Calculations on a single Ti adatom at a B step (with a triangular microfacet) of Mg(0001) with RPBE (remark: the same calculation in r2SCAN+rVV10 missed its lab check on barriers; the adatom is metastable, as it's lower once it enters or rearranges the surface) yield a diffusion barrier for hopping along the lower step edge of 0.153 eV.